Computed values

With MACE-MPA-0 (machine-learned potential), we obtain for the neutral point defect Va_Mg (site 2 of 3) in Mg3S2Se (Cc, no. 9) (relative to the pure elements, supercell of 72 atoms) a defect formation enthalpy ΔHf of 4.11 eV.

Calculations on the point defect Cr_Y in yttrium nickel oxide YNiO3 (Pnma, no. 62) (1 out of 8) with r2SCAN yield a total magnetic moment per cell of 11 μ_B and a largest atomic spin magnetic moment of 2.485 μ_B.

Calculations on a (001)-oriented surface of Ta5NbW6 intermetallic (Immm, no. 71) (13.6 Å thick film) with HSE06 yield a calculated electronic band gap of 0.00 eV.

Calculations on the neutral point defect Va_Sn in La4SbSe2Sn (P2/m, no. 10) (relative to the pure elements, supercell of 32 atoms) with HSE06 (remark: doubtful: it includes the strain energy of another functional's geometry) yield a defect formation enthalpy ΔHf of 2.58 eV.